Calculated properties

CsCaP in P4/nmm, -1% biaxial strain in the (001) plane; PBEsol; calculated bandgap 1.59 eV
cubic intermetallic TiTa₂Ru in F4̄3m, at 9 GPa; HSE06; density of states within about 0.2 eV of the Fermi energy 0.869 states/eV per atom; Fermi velocity averaged over the Fermi surface 5.006 10⁵ m/s
tetragonal cesium strontium phosphide CsSrP in P4/nmm; LDA; frequency of the lowest Γ-point optical mode (negative values denote imaginary frequencies) 36.49 cm^-1
cubic intermetallic Li₃Al in Fm3̄m; PBEsol; average volume per atom 16.5 Å³ per atom
Mo4GeSn3 in P-43m; HSE06; density of states within about 0.2 eV of the Fermi energy 0.187 states/eV per atom; spin polarization ratio near the Fermi energy 2.16 %; largest local spin magnetic moment μ_spin 1.977 Bohr magnetons
Hg6MgS2Se5 in R3m; LDA (remark: doubtful: it includes the strain energy of another functional's geometry); ΔH_f -0.34 eV per atom
monoclinic intermetallic NiPtPd₈Bi₂ in C2/m; PBEsol; longitudinal wave velocity of the polycrystalline aggregate 4.105 km s⁻¹; transverse wave speed c_T in a polycrystalline solid 1.688 km s⁻¹; Debye temperature from elastic wave velocities 227.1 K
Sr2CuI6 in C2/m; r²SCAN+rVV10; average volume per atom 35.6 Å³ per atom
Ruddlesden-Popper Ba2SnO4 in I4/mmm, -1.6% biaxial strain in the (001) plane; PBEsol (remark: without LO-TO splitting); ω_max(Γ) 663 cm^-1
MoNiGe in Imma; PBEsol; frequency of the lowest Γ-point optical mode (negative values denote imaginary frequencies) 54.42 cm^-1
trigonal Zn₆SSe₄Te in P3m1; PBEsol; ΔH_f -0.62 eV per atom
monoclinic As₄Te₅ in P2₁/m; r²SCAN+D3(BJ) (remark: without LO-TO splitting); ω_max(Γ) 229 cm^-1
Ga2AlBAs4 in P3m1; r2SCAN; frequency of the lowest Γ-point optical mode (negative values denote imaginary frequencies) 55.58 cm^-1; κ_l,avg (300 K) 19.70 W m-1 K-1; lattice contribution to the thermal conductivity normal to the c axis at 300 K 21.54 W m-1 K-1; c-axis lattice thermal conductivity at 300 K 16.03 W m-1 K-1; average lattice thermal conductivity of the isotopically pure crystal at 300 K 19.99 W m-1 K-1
tetragonal niobium tetrafluoride in I4/mmm; r²SCAN+rVV10; lattice parameter a 4.069 Å; cell parameter along the c axis 7.793 Å; density 4.348 g/cm^3; mean NN distance 1.939 Å; shortest F–X distance (X in the first shell) 1.876 Å; maximum distance from F to its first-shell neighbors 2.034 Å; vs lab value: a = 4.083 Å (SnF4 type), density = 4.01 g/cm³ (powder, directly observed density)
rhombohedral Co₄As₃PSeS₃ in R3; PBEsol; bulk modulus B 160 GPa
orthorhombic intermetallic TiCuZnGa in Pmmm; PET-OMat-S (machine-learned potential); frequency of the lowest Γ-point optical mode (negative values denote imaginary frequencies) 116.8 cm^-1